| formula | symmetry | theory | largest atomic moment [μB] | magnetisation [T] | size of the spin polarisation at Fermi level [%] |
|---|---|---|---|---|---|
| La<sub>4</sub>N<sub>3</sub> | C2/m | r²SCAN+rVV10 | 0.04 | 0.06 | 4 |